- LaAuSe2 [Pnnm]: DFT (r2SCAN) lowest optical phonon at the zone centre (negative if imaginary) 20.36 cm⁻¹
- MgGa2HfO6 [R3]: DFT (PBEsol) lowest optical phonon at the zone centre (negative if imaginary) 140.2 cm⁻¹, mean electronic relative permittivity 4.314, long-wavelength refractive index (mean over directions) 2.077, birefringence (extraordinary less ordinary index) -0.050
- InAl3P3As [P3m1], on the lattice of InGa3P3As: DFT (PBEsol) (remark: without LO-TO splitting) highest zone-center phonon frequency 450 cm-1
- RbGaF4 [P4/mmm]: DFT (PBEsol) formation energy -2.73 eV/atom
- Pt2CuGa2 [P-3m1]: PET-OMat-S (machine-learned potential) (remark: without LO-TO splitting) highest zone-center phonon frequency 205 cm-1
- Ca2InSbO6 [C2/m], +0.8% biaxial strain parallel to (100): DFT (r2SCAN) lowest optical phonon at the zone centre (negative if imaginary) 55.92 cm⁻¹, mean electronic relative permittivity 3.888, long-wavelength refractive index (mean over directions) 1.972
- cubic spinel cadmium indate, ε_[001] = -0.5%, uniaxial: DFT (PBEsol) energy relative to the unstrained cell 0.089 meV/atom, uniaxial stress, positive in tension -0.411 GPa
- CdPb2S3 [Immm], same cell size and shape as MgPb2S3: DFT (PBEsol) calculated band gap 0.28 eV